DFT results

| crystal | symmetry | functional | result |
|---|---|---|---|
| La5SbTe4 | I4/mmm | r²SCAN+rVV10 | N_5d(EF) of La in states/(eV·La atom) 0.87; N_4f(EF) of La in states/(eV·La atom) 0.21; N_5s(EF) of Sb in states/(eV·Sb atom) 0.003; N_5p(EF) of Sb in states/(eV·Sb atom) 0.088; N_5s(EF) of Te in states/(eV·Te atom) 0.004; N_5p(EF) of Te in states/(eV·Te atom) 0.073 |
| SrRh2Si2 | I4/mmm | r²SCAN | free-carrier plasma frequency 4.33 eV; RMS Fermi velocity 7.01 ×10⁵ m/s; ρλ 19.2 ×10⁻¹⁶ Ω m²; minimum unscreened plasma frequency 3.88 eV; largest principal plasma frequency 5.11 eV; ρ0λ along the best axis 16.1 ×10⁻¹⁶ Ω m² |
| RbTlMnBr4 | P21/m | r²SCAN+U+rVV10 | average volume per atom 34 Å3/atom |
| Co2Ni5Pt | Immm | r²SCAN | shortest Co–Ni distance 2.36 angstrom; smallest platinum–platinum separation d_min 2.52 angstrom |
| cryolite-type Na3CrF6 | - | r²SCAN+U | per-atom electron population of the occupied Cr(3d) states 3.9; chromium 3d band centre (filled states only, valence band top at zero) -2.02 eV; per-atom electron population of the occupied F(2p) states 5.7; fluorine 2p band centre (filled states only, valence band top at zero) -3.50 eV |
| HfZrGa2 | Amm2 | r²SCAN | per-atom electron population of the occupied Ga(4p) states 2.4; EF-referenced center of mass of the occupied Ga 4p partial DOS -2.58 eV |
| Zr2ON2 | P1 | r²SCAN | modulus of elasticity in shear 99.3 GPa; Young's modulus E 258 GPa; Poisson coefficient 0.30; theoretical density 5.76 g/cc; modulus of hydrostatic compression 212 GPa; universal anisotropy index A^U 0.03 |
| LiAgZrSe3 | P21/m | r²SCAN | electron mass parallel to the b-axis 0.56 m_e; me* at 4° from the (100) plane normal 2.1 m_e; effective electron mass at 4° to the c direction 11 m_e |
| AcCoSeO6 | P312 | r²SCAN+U shifted to the HSE06 gap | lowest photon energy with direct absorption coefficient α_dir ≥ 1 μm⁻¹ 4.49 eV; calculated absorption threshold measured from the band-gap energy 0.31 eV; lowest photon energy with direct absorption coefficient α_dir ≥ 10 μm⁻¹ 4.76 eV; direct-transition absorption coefficient α(589 nm) 0.00 per μm; photovoltaic efficiency limit of a 0.5 μm film from direct optical transitions 0.0 % |
| In2PaNbO8 | Cmmm | r²SCAN | per-atom electron population of the occupied In(5s) states 0.5; indium 5s band centre (filled states only, valence band top at zero) -4.98 eV; per-atom electron population of the occupied In(5p) states 0.7; indium 5p band centre (filled states only, valence band top at zero) -3.30 eV; per-atom electron population of the occupied Pa(6d) states 1.5; protactinium 6d band centre (filled states only, valence band top at zero) -3.34 eV |
| Mg5CuAg6 | Immm | r²SCAN | average volume per atom 17 Å3/atom |
| Sc3Sn2 | P4/mbm | r²SCAN | interband ε2 at 3 eV 11; interband ε2 at 5 eV 10 |
| ScV2Al4 | I4/mmm | r²SCAN | K0 109 GPa |
| Co3Ni8 | C2/m | r²SCAN | N_3d(EF) of Co in states/(eV·Co atom) 0.86; N_3d(EF) of Ni in states/(eV·Ni atom) 0.72 |
| Ca3AlN3 | P63/m | HSE | calculated energy band gap 1.8 eV |
| K3AsS3 | P213 | r²SCAN+rVV10 shifted to the HSE06 gap | lowest photon energy with direct absorption coefficient α_dir ≥ 10 μm⁻¹ 3.63 eV; direct-transition absorption coefficient α(589 nm) 0.00 per μm; photovoltaic efficiency limit of a 0.5 μm film from direct optical transitions 0.9 % |